Simulation summary

At the r2SCAN+U level, trigonal Ga2FeAc3O9 in P-3m1 shows an electron density of states mass of 7.1 m_e, an effective density of conduction states at 300 K of 4.7e+20 per cm³, a distance to the next conduction band of its spin of 0.04 eV, a hole mass of 1.1 m_e, a hole density of states mass of 2.3 m_e and an effective density of valence states at 300 K of 8.6e+19 per cm³.
According to r2SCAN+rVV10, Rb3Ag2CeCl9 in P-3m1 has an electron density of states mass of 30 m_e, an effective density of conduction states at 300 K of 4.2e+21 per cm³, a distance to the next conduction band of 0.23 eV, a hole mass of 5.3 m_e, a hole density of states mass of 7.9 m_e and an effective density of valence states at 300 K of 5.6e+20 per cm³.
According to r²SCAN, monoclinic CeNa2Rb2O4 in C2/m has an electron density of states mass of 23 m_e, an effective density of conduction states at 300 K of 2.7e+21 per cm³, a distance to the next conduction band of 0.07 eV, a hole mass of 11 m_e, a hole density of states mass of 15 m_e and an effective density of valence states at 300 K of 1.5e+21 per cm³.
At the r2SCAN+rVV10 level, monoclinic ScAgKBr6 in C2 shows an electron density of states mass of 5.9 m_e, an effective density of conduction states at 300 K of 3.6e+20 per cm³, a distance to the next conduction band of its spin of 2.66 eV, a hole mass of 7.2 m_e, a hole density of states mass of 8.7 m_e and an effective density of valence states at 300 K of 6.4e+20 per cm³.
At the r²SCAN level, tetragonal ReLi3H8 in I-42m shows an electron density of states mass of 1.9 m_e, an effective density of conduction states at 300 K of 6.5e+19 per cm³, a distance to the next conduction band of 0.66 eV, a hole mass of 3.0 m_e, a hole density of states mass of 8.0 m_e and an effective density of valence states at 300 K of 5.7e+20 per cm³.
According to r2SCAN+rVV10, orthorhombic NpInCuSe3 in Cmcm has an electron density of states mass of 4.8 m_e, an effective density of conduction states at 300 K of 2.6e+20 per cm³, a distance to the next conduction band of its spin of 0.00 eV, a hole mass of 0.76 m_e, a hole density of states mass of 0.79 m_e and an effective density of valence states at 300 K of 1.8e+19 per cm³.
According to r2SCAN+rVV10, rhombohedral Bi4Te3S3 in R3m has an electron density of states mass of 0.34 m_e, an effective density of conduction states at 300 K of 5.1e+18 per cm³, a distance to the next conduction band of 0.63 eV, a hole mass of 0.90 m_e, a hole density of states mass of 2.0 m_e and an effective density of valence states at 300 K of 7.1e+19 per cm³.
According to r2SCAN+rVV10, Ga4SbAs3 in P-43m has an electron density of states mass of 0.045 m_e, an effective density of conduction states at 300 K of 2.4e+17 per cm³, a distance to the next conduction band of 1.05 eV, a hole mass of 0.34 m_e, a hole density of states mass of 1.1 m_e and an effective density of valence states at 300 K of 3e+19 per cm³.
At the r2SCAN+rVV10 level, C5H7Cl2NO2 in P21/c shows an electron density of states mass of 3.6 m_e, an effective density of conduction states at 300 K of 1.7e+20 per cm³, a distance to the next conduction band of 0.00 eV, a hole mass of 6.2 m_e, a hole density of states mass of 7.9 m_e and an effective density of valence states at 300 K of 5.6e+20 per cm³.
According to r2SCAN+U, monoclinic VGa2NiO6 in C2/c has an electron density of states mass of 8.2 m_e, an effective density of conduction states at 300 K of 5.9e+20 per cm³, a distance to the next conduction band of its spin of 0.05 eV, a hole density of states mass of 18 m_e, an effective density of valence states at 300 K of 1.9e+21 per cm³ and a distance to the next valence band of its spin of 0.11 eV.
At the r2SCAN+rVV10 level, orthorhombic MnLuTlSe3 in Cmcm shows an electron density of states mass of 3.4 m_e, an effective density of conduction states at 300 K of 1.6e+20 per cm³, a distance to the next conduction band of its spin of 0.00 eV, a hole mass of 1.0 m_e, a hole density of states mass of 2.1 m_e and an effective density of valence states at 300 K of 7.8e+19 per cm³.
According to r²SCAN, tetragonal Cr2Ca2CsH11 in I4/mmm has an electron density of states mass of 1.7 m_e, an effective density of conduction states at 300 K of 5.4e+19 per cm³, a distance to the next conduction band of its spin of 0.27 eV, a hole mass of 12 m_e, a hole density of states mass of 23 m_e and an effective density of valence states at 300 K of 2.8e+21 per cm³.
According to r2SCAN+U, tetragonal PdNi2F6 in P42/mnm has an electron density of states mass of 5.3 m_e, an effective density of conduction states at 300 K of 3.1e+20 per cm³, a distance to the next conduction band of its spin of 0.01 eV, a hole mass of 3.8 m_e, a hole density of states mass of 8.1 m_e and an effective density of valence states at 300 K of 5.8e+20 per cm³.
According to r2SCAN+U, Na2MgCrF7 in Imma has an electron density of states mass of 8.7 m_e, an effective density of conduction states at 300 K of 6.5e+20 per cm³, a distance to the next conduction band of its spin of 0.00 eV, a distance to the conduction bottom of the other spin of 0.79 eV, a hole mass of 14 m_e and a hole density of states mass of 12 m_e.
At the r²SCAN level, rhombohedral AmTh3O8 in R-3m shows an electron density of states mass of 13 m_e, an effective density of conduction states at 300 K of 1.2e+21 per cm³, a distance to the next conduction band of its spin of 0.69 eV, a hole mass of 3.7 m_e, a hole density of states mass of 5.0 m_e and an effective density of valence states at 300 K of 2.8e+20 per cm³.
At the r2SCAN+U level, monoclinic Ti11MgO20 in Cm shows an electron density of states mass of 6.2 m_e, an effective density of conduction states at 300 K of 3.9e+20 per cm³, a distance to the next conduction band of its spin of 0.02 eV, a hole mass of 8.4 m_e, a hole density of states mass of 10 m_e and an effective density of valence states at 300 K of 8e+20 per cm³.
At the r2SCAN+rVV10 level, rhombohedral CaNa2GeCl6 in R3 shows an electron density of states mass of 9.4 m_e, an effective density of conduction states at 300 K of 7.3e+20 per cm³, a distance to the next conduction band of 0.02 eV, a hole mass of 4.9 m_e, a hole density of states mass of 4.5 m_e and an effective density of valence states at 300 K of 2.4e+20 per cm³.
At the r2SCAN+rVV10 level, rhombohedral BiSm3Rb4S8 in R-3m shows an electron density of states mass of 1.1 m_e, an effective density of conduction states at 300 K of 2.8e+19 per cm³, a distance to the next conduction band of 0.00 eV, a hole mass of 1.6 m_e, a hole density of states mass of 6.6 m_e and an effective density of valence states at 300 K of 4.3e+20 per cm³.
According to r2SCAN+rVV10, monoclinic NpEr2Cs3S6 in C2/m has an electron density of states mass of 0.82 m_e, an effective density of conduction states at 300 K of 1.9e+19 per cm³, a distance to the next conduction band of its spin of 0.03 eV, a hole mass of 8.2 m_e, a hole density of states mass of 7.1 m_e and an effective density of valence states at 300 K of 4.8e+20 per cm³.
According to r²SCAN, rhombohedral Cr2SrK2O8 in R-3m has an electron density of states mass of 8.0 m_e, an effective density of conduction states at 300 K of 5.7e+20 per cm³, a distance to the next conduction band of 0.10 eV, a hole mass of 3.1 m_e, a hole density of states mass of 4.5 m_e and an effective density of valence states at 300 K of 2.4e+20 per cm³.
According to r²SCAN, ZnSnGe2O6 in C2/c has an electron density of states mass of 2.0 m_e, an effective density of conduction states at 300 K of 7.3e+19 per cm³, a distance to the next conduction band of 0.77 eV, a hole mass of 3.1 m_e, a hole density of states mass of 3.2 m_e and an effective density of valence states at 300 K of 1.4e+20 per cm³.
At the r2SCAN+U level, Fr2CoSiO4 in Cmc21 shows an electron density of states mass of 0.39 m_e, an effective density of conduction states at 300 K of 6e+18 per cm³, a distance to the next conduction band of its spin of 0.45 eV, a hole mass of 9.7 m_e, a hole density of states mass of 8.1 m_e and an effective density of valence states at 300 K of 5.8e+20 per cm³.
At the r²SCAN level, rhombohedral Rb2ZrI6O18 in R-3 shows an electron density of states mass of 4.2 m_e, an effective density of conduction states at 300 K of 2.2e+20 per cm³, a distance to the next conduction band of 0.06 eV, a hole mass of 3.5 m_e, a hole density of states mass of 3.6 m_e and an effective density of valence states at 300 K of 1.7e+20 per cm³.
At the r²SCAN level, CaHgSiO4·H2O in Cc shows an electron density of states mass of 0.76 m_e, an effective density of conduction states at 300 K of 1.6e+19 per cm³, a distance to the next conduction band of 2.13 eV, a hole mass of 6.2 m_e, a hole density of states mass of 8.1 m_e and an effective density of valence states at 300 K of 5.8e+20 per cm³.
According to r²SCAN, orthorhombic AlZnKF6 in Pnma has an electron density of states mass of 0.58 m_e, an effective density of conduction states at 300 K of 1.1e+19 per cm³, a distance to the next conduction band of 1.17 eV, a hole mass of 5.2 m_e, a hole density of states mass of 12 m_e and an effective density of valence states at 300 K of 1e+21 per cm³.
According to r²SCAN, orthorhombic InLaSrO4 in Pca21 has an electron density of states mass of 0.45 m_e, an effective density of conduction states at 300 K of 7.5e+18 per cm³, a distance to the next conduction band of 0.52 eV, a hole mass of 1.3 m_e, a hole density of states mass of 2.7 m_e and an effective density of valence states at 300 K of 1.1e+20 per cm³.
At the r2SCAN+rVV10 level, trigonal RuMgRbCl6 in P312 shows an electron density of states mass of 12 m_e, an effective density of conduction states at 300 K of 1e+21 per cm³, a distance to the next conduction band of its spin of 0.00 eV, a hole mass of 33 m_e, a hole density of states mass of 16 m_e and an effective density of valence states at 300 K of 1.6e+21 per cm³.
At the r2SCAN+rVV10 level, monoclinic C13H13FO4 in P21 shows an electron density of states mass of 5.4 m_e, an effective density of conduction states at 300 K of 3.1e+20 per cm³, a distance to the next conduction band of 0.12 eV, a hole mass of 39 m_e, a hole density of states mass of 19 m_e and an effective density of valence states at 300 K of 2.1e+21 per cm³.
According to r2SCAN+U, triclinic Pd3CoCs2F12 in P-1 has an electron density of states mass of 6.7 m_e, an effective density of conduction states at 300 K of 4.4e+20 per cm³, a distance to the next conduction band of its spin of 0.27 eV, a distance to the conduction bottom of the other spin of 0.00 eV, a hole mass of 2.7 m_e and a hole density of states mass of 5.9 m_e.
According to r²SCAN, orthorhombic Ti5CaO11 in Pnma has an electron density of states mass of 5.8 m_e, an effective density of conduction states at 300 K of 3.5e+20 per cm³, a distance to the next conduction band of 0.00 eV, a hole mass of 6.5 m_e, a hole density of states mass of 11 m_e and an effective density of valence states at 300 K of 8.9e+20 per cm³.
According to r²SCAN, Ra(OH)Cl in Pnma has an electron density of states mass of 0.34 m_e, an effective density of conduction states at 300 K of 4.9e+18 per cm³, a distance to the next conduction band of 0.42 eV, a hole mass of 4.0 m_e, a hole density of states mass of 5.7 m_e and an effective density of valence states at 300 K of 3.5e+20 per cm³.
According to r2SCAN+rVV10, monoclinic NpYNa2Se4 in P2/m has an electron density of states mass of 0.85 m_e, an effective density of conduction states at 300 K of 2e+19 per cm³, a distance to the next conduction band of its spin of 0.01 eV, a hole mass of 0.76 m_e, a hole density of states mass of 3.6 m_e and an effective density of valence states at 300 K of 1.7e+20 per cm³.